{"formula": "Ta3N5", "sg": "Cmcm", "case": "Cr on Ta's site, on the 8f site with 6 N neighbours at a mean 2.09 Å", "xc": "r²SCAN", "number of unpaired electrons in the +1 charge state": 0.0, "number of unpaired electrons in the 0 charge state": 1, "number of unpaired electrons in the -1 charge state": 2, "number of unpaired electrons in the -2 charge state": 3, "μ_Cr in the PAW sphere at defect charge state q = 0 [μB]": 1.17, "μ_Cr in the PAW sphere at defect charge state q = -1 [μB]": 1.86}
{"formula": "rutile GeO₂", "case": "Al atom occupying a Ge lattice site", "xc": "r²SCAN", "number of unpaired electrons in the 0 charge state": 1, "number of unpaired electrons in the -1 charge state": 0.0}
{"formula": "3C-SiC", "sg": "F4̄3m", "case": "Li atom occupying a Si lattice site", "xc": "r²SCAN", "remark": "the spin is unsure", "number of unpaired electrons in the 0 charge state": 3, "number of unpaired electrons in the -1 charge state": 2, "number of unpaired electrons in the -2 charge state": 1, "μ_Li in the PAW sphere at defect charge state q = 0 [μB]": 0.11, "μ_Li in the PAW sphere at defect charge state q = -1 [μB]": 0.06, "μ_Li in the PAW sphere at defect charge state q = -2 [μB]": 0.02}
{"formula": "ScAl7N8", "sg": "Cm", "case": "Y on Sc's site, an ordered alloy", "xc": "r²SCAN", "number of unpaired electrons in the +1 charge state": 1, "number of unpaired electrons in the 0 charge state": 0.0}
{"formula": "Al₇BN₈", "sg": "Cm", "case": "Mo atom occupying an Al lattice site, chemically ordered alloy, 4b site, 4 N neighbors, mean bond length 1.90 Å", "xc": "r²SCAN", "remark": "the spin is unsure", "number of unpaired electrons in the +3 charge state": 0.0, "number of unpaired electrons in the +2 charge state": 1, "number of unpaired electrons in the +1 charge state": 2, "number of unpaired electrons in the -2 charge state": 3, "μ_Mo in the PAW sphere at defect charge state q = +2 [μB]": 0.79, "μ_Mo in the PAW sphere at defect charge state q = +1 [μB]": 1.57}
{"formula": "Pb₂ZrTiO₆", "sg": "R3m", "case": "Cu atom occupying a Ti lattice site", "xc": "r²SCAN", "remark": "the spin is unsure", "number of unpaired electrons in the -1 charge state": 2, "number of unpaired electrons in the -2 charge state": 1, "number of unpaired electrons in the -3 charge state": 0.0}
{"formula": "ordered Hf₀.₅Zr₀.₅O₂", "sg": "Cmmm", "case": "H atom occupying an O lattice site, occupying the 4g lattice site, which has 1 hafnium and 2 zirconium nearest neighbours at 2.10 Å on average", "xc": "r²SCAN", "number of unpaired electrons in the +1 charge state": 0.0, "number of unpaired electrons in the 0 charge state": 1}
{"formula": "bixbyite In₂O₃", "case": "Be atom occupying an In lattice site, Wyckoff 24d, CN = 6 (O), d_avg = 2.19 Å", "xc": "r²SCAN", "number of unpaired electrons in the +3 charge state": 0.0, "number of unpaired electrons in the +2 charge state": 1, "number of unpaired electrons in the +1 charge state": 0.0, "number of unpaired electrons in the -1 charge state": 0.0, "μ_Be in the PAW sphere at defect charge state q = +2 [μB]": -0.01}